DFT results

[vdW-DF] Cr₃Ti₂Hf₂N₇ (R3m), external pressure of 12 GPa: magnetic moment per atom = 0.42 Bohr magnetons per atom
[PBEsol] NiCrHf₂ (P4/mmm), at the lattice parameters of Hf₂CrPt: elastic modulus C12 = 93.35 GPa, elastic modulus C13 = 80.48 GPa, elastic modulus C33 = 180.3 GPa, elastic modulus C44 = 47.06 GPa, maximum spin magnetic moment on a single atom = 0.932 μ_B, ν (Hill average) = 0.328
[PBEsol] CuPdCo₄ (Cm): crystal density = 9.879 g/cm³, mean nearest-neighbour (NN) spacing = 2.457 Å, lattice parameter along the a axis = 8.387 Å, unit-cell edge length b = 2.546 Å, c-axis lattice parameter = 7.047 Å, lattice angle β of the conventional cell = 115.0 °
[r2SCAN+D3(BJ)] C2H6Br2SSe (P21/c), at 1.5 GPa: frequency of the lowest Γ-point optical mode (negative values denote imaginary frequencies) = 21.39 1/cm